Simulation summary

| formula | space group | case | method | remark | result |
|---|---|---|---|---|---|
| ordered Mg0.4Hg0.6S0.2Te0.8 | Cm | neutral vacant Mg site (VMg) (next to 4 Te), supercell of 30 atoms | DFT-LDA | - | net spin magnetisation per cell 0.001 μB; largest local magnetic moment (spin contribution) 0.000 μB |
| GaTaTe4 | P2/m | atomically thin sheet, 1 layer thick | PBE+D3(BJ) | - | computed VBM–CBM gap 0.00 eV |
| ordered Cd0.5Zn0.5Cl2 | C2/m | atomically thin sheet, 2-layer-thick film | PBE+D3(BJ) | - | E_vac − E_VBM 7.85 eV |
| YScAlN3 | P3m1 | (11-20) surface, 8.0 Å thin film | DFT (PBE) | - | electron affinity χ 2.15 eV |
| Hf2CuAl3 | R-3m | Si substituting for Al, 1 in 12 | DFT (PBE) | - | mean density of states in a window of roughly ±0.4 eV centred on E_F 0.630 states/eV per atom |
| hcp cobalt | - | Au substitutional (AuCo), 1-in-36 replacement | DFT (PBEsol) | - | substitutional energy 0.90 eV |
| rock-salt LuBi | Fm-3m | (001) surface, 12.3 Å film | r2SCAN meta-GGA | doubtful: it includes the strain energy of another functional's geometry | surface formation energy 0.50 J/m² |
| ordered PbGe0.5Sn0.5 | Pmm2 | - | PW91 | - | mean density of states in a window of roughly ±0.4 eV centred on E_F 0.232 states/eV per atom |
| monoclinic KO3Cl | - | (010) surface, 5.6 Å thin film | revTPSS | doubtful: it includes the strain energy of another functional's geometry | surface formation energy 0.14 J/m² |
| ordered Na0.75Li0.25S | P-6m2 | - | PBE+D3(BJ) | - | reciprocal of the direction-averaged inverse hole effective mass 0.856 m_e |
| ordered Mg0.5Zn0.5O | Pmn2_1 | (100) surface, 8.2 Å thin film | PW91 | - | E_vac − E_VBM 5.68 eV |
| In2Ga2AlP5 | R3m | (11-20) surface, 4.0 Å film | DFT-LDA | doubtful: it includes the strain energy of another functional's geometry | surface formation energy 0.71 J/m² |
| AgAl5 | C2/m | (100) surface, 7.0 Å thin film | r2SCAN meta-GGA | - | vacuum work function 4.03 eV |
| B2 CoFe | Pm-3m | (110) surface, 5.9 Å film | DFT (PBEsol) | - | mean density of states in a window of roughly ±0.2 eV centred on E_F 0.750 states/eV per atom; spin polarization ratio near the Fermi energy -55.75 %; largest local magnetic moment (spin contribution) 2.816 μB |
| Na2LiRh3O6 | C2/m | neutral vacant Na site (VNa), supercell of 36 atoms | r2SCAN+D3(BJ) | - | computed width of the largest electronic gap close to E_F 1.621 eV; computed E_gap (HOMO-LUMO) 0.000 eV |
| chalcopyrite zinc silicon arsenide | I-42d | Sb substituting for Si (SbSi), 1-in-8 replacement | PET-OMAD-S (machine-learned potential) | - | substitutional energy 1.05 eV |